First-principles data

According to transition-state theory on r²SCAN+rVV10 (no better than guessing on published processes), the initial uptake of tetrakis(dimethylamido)hafnium after the inhibitor benzaldehyde (100 Pa; a layer with a one-molecule gap in each cell wherever it stays) on bare W(110) versus amorphous Si3N4 with 4.3 NH2 and 4.3 NH per nm² (precursor at 10 Pa) (remark: this method missed its lab check on sticking probabilities; first steps on ideal surfaces, not a film's selectivity; one patch of a glass that a learned potential made; the slab has a lower form; this approach missed its lab check on selectivity; uptake on W(110) may be too high) has a log10 of the uptake rate ratio of W(110) to Si3N4 at 150 °C of 0.8, a log10 of the uptake rate ratio of W(110) to Si3N4 at 250 °C of 2.3 and a log10 of the uptake rate ratio of W(110) to Si3N4 at 350 °C of 3.5.

According to LAK on r²SCAN geometries, an O atom (bonded to 2 Ga and 2 Zn; to 2 Ga and 1 Zn without the defect; 3.34 Å from the defect) at interstitial H (charge +1; as a hydroxyl; nearest metals Zn at 2.4 Å, Ga at 2.6 Å, Ga at 2.6 Å, Zn at 2.8 Å and Zn at 2.8 Å) in non-crystalline Ga-Zn oxide of metal composition Ga:Zn = 5:1 (remark: such values missed their lab check; a learned potential made the glass) has a ¹⁷O NMR quadrupolar coupling parameter C_Q of -1.66 MHz.

According to B2GP-PLYP-D3(BJ)//ωB97X-D3(BJ), CClBrI → CClBr + I (gas phase) (remark: not checked against measurements) has a BDE at 0 K of 1.76 eV.

According to r²SCAN + a Boltzmann size-effect model, LuPd2Si2 (I4/mmm, #139) ((110) top surface, current along [1-11], single crystal with fully diffuse surfaces) (remark: not checked against measurements; its bulk resistivity comes from a calculation that missed its lab check) has a ρ_film (5 nm, 295 K) of 19.9 μΩ-cm, a ρ_film (10 nm, 295 K) of 16.2 μΩ-cm and a ρ_film (20 nm, 295 K) of 14.3 μΩ-cm.

At the HSE06 level, interstitial O in wurtzite AlN (P63mc) (charge -1, spin 1/2, about Cs symmetry, nucleus: Al with 4 N at 1.84 to 1.89 Å, 3.68 Å from the atom with the most spin, mean of 2 alike) (remark: this charge is never the stable one; the isotropic part lacks core polarization) shows a ²⁷Al Fermi contact coupling A_iso of 1.46 MHz and an axial part b of the aluminum-27 hyperfine interaction (A∥ = A_iso + 2b) of 1.04 MHz.

According to DD-RSH-CAM, Cd incorporated on the Al sublattice in sapphire (aluminum oxide) (remark: a charge may not be stable; the host's gap may be too wide; this method missed its lab check) has a (3-/-) defect level above the top of the valence band of 9.81 eV and a (3-/-) defect level below the bottom of the conduction band of 0.17 eV.

According to harmonic transition-state theory on rev-vdW-DF2, the reaction HCl* + O* → OH* + Cl* on Al-terminated θ-CuAl2(001) precovered with 13.7 O per nm² (1.46 nm² cell) (remark: this method missed its lab check on clean surfaces' barriers; the surface itself rearranges; the layer rearranges into a lower form than its reference; the layer has a lower arrangement that the search missed; the layer rearranges into a higher form than its reference, and a lower one may exist; may include a further rebuilding of the surface; the path may rise further; only an estimate, as no saddle converged; may be too fast, as any rise to the separated fragments isn't counted) has a log10 of the reverse rate constant in s⁻¹ at 300 °C, per site at unit coverages of -8.5.

At the r²SCAN+rVV10 level, one Ru atom on free-standing monolayer 1H-MoS2 with a vacancy of one Mo and three of its S neighbours (cut from the upper face) (remark: this method missed its lab check) shows an E_bind at the most favourable binding site, free-atom reference, positive when bound of 7.30 eV, a transition-state energy for penetration relative to the free atom of -6.44 eV, a most favorable site energy measured from bulk ruthenium of -0.63 eV, a transition-state energy for passing through the sheet, relative to bulk Ru of 0.23 eV, an energy at the most stable site relative to an adatom on the pristine sheet of -4.45 eV and an energy relative to an adatom on the pristine sheet at the transition state for passing through of -3.59 eV.

At the r2SCAN level, silicon segregated at the Cu(111)∥C-terminated 3C-SiC(-1-1-1) coincidence interface (one solute atom per 0.72 nm², matched at 13:9 surface cells, rotated by 13.9°, SiC strained by -1.4% and -1.4%) (remark: not checked against measurements; an idealized interface, with no sites tried inside the SiC) shows an E_seg,FS (solute, bulk Cu substitutional site to Cu fracture surface, negative if bound) of -0.43 eV.

According to r2SCAN, S on a lattice site in diamond cubic silicon (net spin 0 μB at charge +2 and 1 μB at charge +1) (remark: such barriers missed their lab check, and real ones can be far lower) has a height of the crossing point above the initial-state minimum in the configuration coordinate diagram, hole capture at q = +1 of 0.33 eV and an activation barrier for capture of a hole at charge +1, Marcus model of 0.32 eV.

According to RPBE on rescaled r²SCAN geometries, the V_Sc–I complex in scandium trialuminide (Pm-3m, #221) (I next to 3 Sc and 9 Al, one Al atom moved from its own site to a site of Sc, including the vacancy's formation, I taken from I2 gas, removed Sc referred to the pure element) (remark: not checked against measurements) has a solution energy E_sol excluding zero-point energy of 5.23 eV and a solution energy including r2SCAN zero-point energy of 5.24 eV.

According to HSE06 on r²SCAN+rVV10 geometries, a t-Hf0.5Zr0.5O2 (112) slab in vacuum (P42/nmc, 8 cation layers) (indexed on a 3.6 × 3.6 × 5.2 Å cell, Hf and Zr in alternate planes, bare) (remark: not checked against measurements; the film left that phase as it relaxed, and what it became depends on the search; the k-mesh can miss a band edge) has a two-surface average ionization energy (IE) of 6.51 eV, an E_vac − E_CBM averaged over both faces of 1.42 eV and a calculated bandgap energy (counting any surface states) of 5.1 eV.